DFT results

Q: What does r2SCAN give for HfNaRb2OF5 in I4mm?
A: The hole mass (in the ab plane) is 3.9 m_e and the hole mass (along c) is 13 m_e.